Calculated properties

bare Ge(100), with buckled dimers (p(2×2)), Si atom (bonded to H and 3 C) of intact adsorbed SiHMe3, coverage 0.78 per nm²; PBEsol ΔSCF on r²SCAN+rVV10 geometries (remark: its lab check passed, but had no case like this); Si 2p3/2 binding energy (referenced to the vacuum level of the adsorbate-free surface, calibrated to one measured line): 105.48 eV
aqueous Cd(OH)(H₂O)₂-SeH + HCl reaction (Cd–Se cleavage, CdSe cluster model), pathway with the new ligand coordinating to the metal first, 3 additional explicit waters, preformed etchant complex at 1 mol/L; LC-ωPBE-D3(BJ)/SMD//B3LYP-D4 (remark: this method missed its lab check; includes the metal's uptake of water; the metal may hold too few waters); Gibbs free energy of association of the separated reactants into the reactant complex at 25 °C: -70.3 kJ mol⁻¹; free energy ΔG at 25 °C of the first activated complex, in which Cd-Cl forms as Cd-O breaks, taking the separated reactants as zero: -59.0 kJ mol⁻¹; ΔG(INT) relative to isolated reactants (bond unbroken, new metal-bound group other than H₂O, T = 25 °C): -85.3 kJ mol⁻¹; free energy of the second transition state (Cd–Se bond breaking) relative to the isolated reactants at 25 °C: -36.2 kJ mol⁻¹; G(product complex) − G(separated reactants) at 25 °C: -44.7 kJ mol⁻¹
cyclo[C(O)CCH₂CHCCCH₂CH₂]_ad + O_ad → cyclo[C(O)CCHCHCCCH₂CH₂]_ad + OH_ad on the (100) surface of Ir; RPBE//rev-vdW-DF2 (remark: not checked against measurements); reaction energy for separately adsorbed reactants and products: -0.14 eV
the reaction Ru(C6H6)(chd)(g) + Al(C2H5)3(g) → RuAl(s) + 2 C6H6(g) + 3 C2H4(g) + 5/2 H2(g), chd: 1,3-cyclohexadiene; r²SCAN+rVV10//rev-vdW-DF2 (remark: this method missed its lab check, putting depositions too far uphill); electronic energy of reaction: 0.69 eV; ΔrG at 200 °C, pi = 1 bar for every gas: -3.37 eV; ΔrG at 300 °C, pi = 1 bar for every gas: -4.08 eV; ΔrG at 400 °C, pi = 1 bar for every gas: -4.78 eV
a-SiO₂ terminated by OH at an areal density of 4.1 nm⁻², band of the symmetric Si-C stretch of CH3 bonded to Si (mixed with the symmetric Si-O stretch of O bonded to two Si; motion of the slab's own bonds; one mode per cell) at the reacting site after the step O-H* + SiMe3(OEt) → O-SiMe3* + EtOH, simulation cell of 1.5 nm²; r²SCAN+rVV10 (remark: one small patch, and a learned potential made the glass; the product may have lower forms; less sure, as it couples to atoms that were held); proportion of the band due to the named motion: 62 %
otherwise hydrogen-covered silicon (111) face, band of the rock of GeH3 bonded to Si (mixed with the motion of the slab's own bonds; 4 modes per cell) at the reacting site after the step Ge2H6(g) → GeH3* + GeH3* (at two neighbouring top atoms (bare Si and bare Si)), simulation cell of 1.2 nm²; r²SCAN+rVV10 (remark: the product may have lower forms; less sure, as it couples to atoms that were held); proportion of the band due to the named motion: 76 %
first-order saddle point on the gas-phase ligand-exchange pathway from IrCl(CO)₃ + SiH₂Cl₂ to IrH(CO)₃ + SiHCl₃, elementary reaction 1 of 2 in the spin-singlet route; ωB97X-D3(BJ); absolute value of the imaginary frequency: 71 cm⁻¹; iridium–silicon interatomic distance for the additional bond joining the reactants: 2.84 angstrom; Ir-Si MBO (additional reactant–reactant bond): 0.14; Hirshfeld charge of the first reactant fragment: 0.00 e
gaseous Sn(SMe)4, name: tetrakis(methanethiolato)tin; binary-encounter-Bethe (BEB) theory on G0W0 levels//ωB97X-D3(BJ) (remark: not checked against measurements); ionization rate constant Kiz for Maxwellian electrons at Te = 2 eV: 1.5e-15 m³/s; ionization rate constant Kiz for Maxwellian electrons at Te = 3 eV: 1e-14 m³/s; ionization rate constant Kiz for Maxwellian electrons at Te = 5 eV: 5.8e-14 m³/s; ionization rate constant Kiz for Maxwellian electrons at Te = 10 eV: 2.7e-13 m³/s
the reaction Rh(EtCp)(cod)* → Rh(cyclo[C(CHCH3)CHCHCHCH])(cod)* + H* on Rh(211), cod: 1,5-cyclooctadiene; r²SCAN+rVV10//rev-vdW-DF2 (remark: the same calculation in rev-vdW-DF2 missed its lab check; the slab's lower magnetic state isn't used); TS energy vs. gas-phase reactant: -3.43 eV
V₂N (P-31m), chromium diffusion by exchange with a vacancy, occupying the V lattice site, associated with a missing V atom; r²SCAN; QTAIM (Bader) net atomic charge of Cr at the saddle point: 0.46 e; Cr magnetic moment at the saddle point: 0.87 Bohr magnetons; relaxation volume ΔV_rel at the transition state: -1.4 Å³; minimum Cr-N distance at the transition state: 1.94 angstrom; minimum Cr-V distance at the transition state: 2.25 angstrom
Rh(CH₂CHCH₂)(CO)₂* → Rh(CH₂CHCH₂)(CO)* + CO* over RhAl(110) terminated by Al and Rh, C₂H₅ precoverage 4.0 nm⁻², A = 1.01 nm²; harmonic transition-state theory on rev-vdW-DF2 (remark: this method missed its lab check on clean surfaces' barriers; the layer rearranges into a higher form than its reference, and a lower one may exist; may be too fast, as any rise to the separated fragments isn't counted); log10 of the forward rate constant in s⁻¹ at 200 °C: 11.6; log10 of the forward rate constant in s⁻¹ at 300 °C: 11.8; log10 of the forward rate constant in s⁻¹ at 400 °C: 12.0
N vacancy with added H near the Si₂N₂O/Si(001) interface, z = 0.2 Å into Si, with z = 0 at interface 1; HISS (remark: one site in one model; one charge is only metastable; the passivant doesn't stay bonded at the defect; the defect moves or rebonds away from this site; includes a wider rearrangement of the stack; its depth differs with its charge; the same calculation in HSE06 missed its lab check); trap energy ET − EV for the +2/0 transition, referenced to the Si valence band: -0.05 eV
Ti substituting for one Si atom at a depth of 5.6 Å in Si-terminated ZrSi₂(021), b > a > c, Ti off-site after relaxation; r²SCAN+rVV10 on rescaled rev-vdW-DF2 geometries (remark: the same calculation in rev-vdW-DF2 missed its lab check on pure metals); reaction energy ΔE for host + Ti(s) → Ti-substituted host + Si(s): 1.06 eV
reaction Ru(cymene)(tmm)* → Ru(cyclo[C(C(CH3)2)CHCHC(CH3)CHCH])(tmm)* + H* on Ru(0001) precovered with 7.5 NH per nm², 1.59 nm² cell, cymene: p-cymene, tmm: trimethylenemethane; harmonic transition-state theory on optB88-vdW//rev-vdW-DF2 (remark: the same calculation in rev-vdW-DF2 missed its lab check on clean surfaces' barriers; the layer has a lower arrangement that the search missed; may be too fast, as any rise to the separated fragments isn't counted); log10 of the forward rate constant in s⁻¹ at 200 °C: 0.9; log10 of the forward rate constant in s⁻¹ at 300 °C: 2.8; log10 of the forward rate constant in s⁻¹ at 400 °C: 4.2
rock-salt MgO, carbon substituting for oxygen (C_O), N↑ − N↓ equivalent to 1 μB at q = +3 and 2 μB at q = +2, higher-lying local minimum at q = +2; r²SCAN + one-dimensional multiphonon theory with HSE06 coupling (remark: it has rearranged away from the named sites; one charge is never the lowest (negative U); a lower electronic state was found; from an extrapolated curve; such values missed their lab check badly, and real capture can be far faster); direct MPE electron capture cross section at 300 K (initial charge +3): 2.2e-14 cm²
HfO2 (Pca21), C on O's site next to a vacancy of O, charge +2, at a 3-fold site of O, C1 symmetry, atom: the defect's C, with 1 O and 4 Hf as neighbours; r²SCAN; largest wavenumber from the one-atom partial Hessian (rest of the lattice frozen): 789 cm⁻¹; single-atom vibrational frequency along the axis of intermediate stiffness with all other atoms frozen: 595 cm⁻¹; single-atom vibrational frequency in the softest direction with all other atoms frozen: 354 cm⁻¹
protonolysis reaction TiBr₄(g) + PH₃(g) → Ti(PH₂)Br₃(g) + HBr(g); CCSD(T)//ωB97X-D3(BJ) (remark: the same calculation in ωB97M-V missed its lab check on activation energies; its basis overbinds saddles with such heavy atoms, so the barrier is probably too low); enthalpy barrier at 298 K with respect to the free reactants on the singlet potential energy surface: 152.4 kJ mol⁻¹
thermal atomic layer deposition of nickel on Ni(111) from cyclopentadienylnickel nitrosyl and then H₂, doses: 10 Pa for 2 s then 100 Pa for 10 s, with 5 s purges; a mean-field microkinetic model on RPBE//rev-vdW-DF2 (worse than guessing on published processes) (remark: this model missed its lab check; the model has no sink for the precursor's carbon, so any that stays limits growth; self-limited growth); net growth per cycle (GPC) of Ni at 300 °C: 1.3 atoms/nm²; net growth per cycle (GPC) of Ni at 400 °C: 2.9 atoms/nm²
reaction Al(hfac)Cl2* → Al(hfac)Cl* + Cl* on Al/Cu-terminated η2-CuAl(001) (axes b < c < a), hfac: hexafluoroacetylacetonate; optB88-vdW//rev-vdW-DF2 (remark: the same calculation in rev-vdW-DF2 missed its lab check); activation energy from the adsorbed reactant: 0.03 eV; TS energy vs. gas-phase reactant: -3.39 eV
gas-phase ligand-exchange reaction Al(C₂H₅)(CH₃)Cl + Zn(C₂H₅)₂ → Al(C₂H₅)₂Cl + Zn(C₂H₅)(CH₃); transition-state theory with Eckart tunneling on ωB97M-V//ωB97X-D3(BJ) (remark: not checked against measurements; overstated, as the saddle lies below the reactants); log10 k at 100 °C (high-pressure limit, k in cm³ molecule⁻¹ s⁻¹): -9.8; log10 k at 200 °C (high-pressure limit, k in cm³ molecule⁻¹ s⁻¹): -10.6; log10 k at 300 °C (high-pressure limit, k in cm³ molecule⁻¹ s⁻¹): -11.5; log10 k at 400 °C (high-pressure limit, k in cm³ molecule⁻¹ s⁻¹): -12.1
amorphous SiOCN with 11% H (modelled as Si40O40N18C10H14), reaction Si-O + HCl → Si-Cl + H-O of one molecule with one Si-O bond, at one 1.62 Å bond picked for a low transition state, with the attacked Si bonded to 3 O and 1 N, and the leaving O to 2 Si at an angle of 111° to the bond; r²SCAN on r²SCAN+rVV10 geometries (remark: not checked against measurements; the glass is a bond-switching model); ΔE(free molecule + empty glass → pre-reaction complex): -0.13 eV
Pt at a Σ = 13 (510)[001] symmetric tilt GB in body-centred cubic Mo, interstitial site of lowest energy, 1 impurity atom per 0.76 nm²; r²SCAN (remark: this method missed its lab check); E_seg vs. substitutional solute in bulk Mo (E_seg < 0: segregation favored): -0.26 eV
SiH₃CH₃ adsorbate on the Si termination of CoSi₂(111) with an existing PF₃ adlayer (1.8 PF₃ nm⁻²), A = 1.12 nm²; r²SCAN+rVV10//rev-vdW-DF2 (remark: the same calculation in rev-vdW-DF2 missed its lab check on clean surfaces); energy of adsorption (negative = exothermic): -0.32 eV; adsorption energy penalty vs. the clean surface (positive = weaker binding): -0.05 eV
In on the As site near the interface of HfO₂ on In-terminated InAs(001), depth 8.2 Å into InAs from interface 1 (top cation-terminated InAs(001)/HfO₂ interface), bonded to 4 In; HSE06 (remark: one site in one model; this method missed its lab check); 115In isotropic hyperfine interaction at the main spin-bearing atom, charge state +3: -389.2 MHz
gas-phase dissociative electron attachment e⁻ + YH(OiPr)2 → YH(OiPr) + OiPr⁻; PBE0-D3(BJ)//ωB97X-D3(BJ) (remark: not checked against measurements); 0 K thermochemical limit for the reaction: 3.14 eV
amorphous In2O3, In atom (bonded to 5 O; 2.64 Å from the defect) at interstitial H (charge -1; as a hydroxyl; nearest metals In at 2.6 Å, In at 2.7 Å, In at 2.9 Å, In at 3.2 Å and In at 3.2 Å); HSE06 on r²SCAN geometries (remark: such values missed their lab check, which had only other elements; a learned potential made the glass; metals trap two of the electrons, and in HSE06 such forms are almost never as stable as charge +1; includes a lasting rearrangement of the glass); QCC C_Q for In-115: 381 MHz
(-111)-oriented monoclinic ZrO₂ after surface hydroxylation (4.5 × 10¹⁴ OH/cm² in bridging sites), N atom (bonded to C and N, and to Zr of the surface) of intact adsorbed 1,2,4-triazole, areal coverage of 0.75 per square nanometer; PBEsol ΔSCF on r²SCAN+rVV10 geometries (remark: not checked against measurements); core-level N 1s binding-energy shift (relative to N bonded to C and N in gaseous triazole): -0.75 eV
an intermediate of the gas-phase protolysis Ru(C2H5)Cp(CO)2 + CH3OH → Ru(CH3O)Cp(CO)2 + C2H6, singlet, in which the incoming O or N is bound to a CO's carbon; ωB97X-D3(BJ); length of the Ru–C bond that is cleaved in the reaction: 2.59 angstrom; ruthenium-carbon bond order from Mayer analysis for the bond that the reaction breaks: 0.23; length of the H–O bond that is cleaved in the reaction: 2.35 angstrom; hydrogen-oxygen bond order from Mayer analysis for the bond that the reaction breaks: 0.00; Ru–O distance (bond formed in the reaction): 2.89 angstrom; Mayer bond order of the Ru–O bond formed in the reaction: 0.00
a single W adatom on Cu(100) with a quarter monolayer of C; r²SCAN+rVV10 (remark: not checked against measurements; the adatom is metastable, as it's lower once it enters or rearranges the surface; functionals disagree on its spin; the added element's arrangement is assumed); hopping barrier along the easiest diffusion direction: 0.533 eV
tris(dimethylamido)(cyclopentadienyl)hafnium on pristine aluminum (111), molecular adsorption, coverage 0.91 nm⁻²; r²SCAN+rVV10; surface deformation energy: 0.53 eV; deformation energy of the adsorbate: 0.86 eV; adsorbate-surface interaction energy E_int at the adsorbed geometry: -2.26 eV; nonlocal dispersion contribution to the adsorption energy: -0.70 eV
amorphous multicomponent oxide with In, Ga and Zn cations in a mole ratio of 1:2:1, O atom (bonded to 1 In, 1 Ga and 1 Zn; 2.81 Å from the defect) at an O vacancy (charge 0; the missing O was bonded to 2 Ga and 1 Zn; nearest metals Ga at 1.6 Å, Ga at 1.9 Å, Zn at 2.6 Å, Ga at 3.0 Å and Ga at 3.1 Å); LAK on r²SCAN geometries (remark: such values missed their lab check; a learned potential made the glass); oxygen-17 quadrupolar coupling C_Q: 4.65 MHz
monoclinic Ga₂O₃, titanium–hydrogen defect pair (Ti_Ga–Hᵢ), charge +1, spin 1/2, on the Ga site with 6 O at a mean 2.00 Å, about C1 symmetry, nucleus: Ga with 4 O at 1.83 to 1.86 Å, 3.33 Å from the atom with the most spin; r²SCAN on HSE06 geometries (remark: rough, as it's sensitive to the k-mesh; the isotropic part lacks core polarization; in a test radical the isotropic part was over 25% off the all-electron value); Fermi contact term for ⁶⁹Ga: 47.9 MHz; dipolar hyperfine coupling T(⁶⁹Ga) (A∥ = A_iso + 2T): 1.50 MHz